{"compound": "atomic N adsorbed on Mo(110) precovered with 1.7 PhEt per nm²", "system": "1.75 nm² cell, PhEt: ethylbenzene", "method": "rev-vdW-DF2", "remark": "the search may have missed a lower arrangement of the layer", "Bader charge on the adsorbate (net) [e]": -1.24, "ΔWF on adsorption [eV]": 0.04, "highest-frequency harmonic mode of the adsorbate [cm-1]": 547}
{"compound": "O2 on Rh(211) precovered with C5HF6O2 (hfac) at 1.7 per nm²", "system": "1.78 nm² cell, hfac: hexafluoroacetylacetonate", "method": "rev-vdW-DF2", "remark": "the layer has a lower arrangement that the search missed; the search may have missed a lower arrangement of the layer", "Bader charge on the adsorbate (net) [e]": -0.59, "ΔWF on adsorption [eV]": 0.15, "highest-frequency harmonic mode of the adsorbate [cm-1]": 798}
{"compound": "COOH adsorbed on Ir(111) precovered with 3.1 acac per nm²", "system": "1.61 nm² cell, acac: acetylacetonate", "method": "rev-vdW-DF2", "remark": "an adsorbed state may be short-lived; the layer has a lower arrangement that the search missed; the search may have missed a lower arrangement of the layer", "Bader charge on the adsorbate (net) [e]": -0.37, "ΔWF on adsorption [eV]": -0.17, "highest-frequency harmonic mode of the adsorbate [cm-1]": 3479}